Computed values

formula; symmetry; system; theory; remark; result
SrPdCuAsSb; P4/nmm; -; PBEsol; without LO-TO splitting; highest phonon wavenumber at q = 0 (without LO–TO splitting) 204 1/cm
TaNbCN; R-3m; +1.2% uniaxial strain along [0001]; TPSS; -; electronic density of states near the Fermi level (within about 0.2 eV) 0.278 states/eV per atom
HgBe3S3Te; P3m1; -; PBEsol; -; formation energy from the elements -0.54 eV per atom
Co5Ga3; Cmmm; -; PET-OMat-S (machine-learned potential); -; lowest zone-center optical phonon frequency (negative if imaginary) 106.8 1/cm
NbGe; Immm; +1.5% uniaxial strain along [100]; LDA; -; "electronic density of states near the Fermi level (within about 0.2 eV) 0.302 states/eV per atom; mean carrier speed at the Fermi energy 3.314 10⁵ m/s"
Pt6GaGe; I-42m; -0.8% biaxial strain in the (001) plane; PET-OMat-S (machine-learned potential); -; volume 15.4 Å^3/atom
SO2; Aea2; -; GW (G0W0@r2SCAN); -; calculated band gap E_g 7.03 eV
MnFe2Co4Pt2; P3m1; +2% biaxial strain in the (0001) plane; MACE-MPA-0 (machine-learned potential); -; volume 13.1 Å^3/atom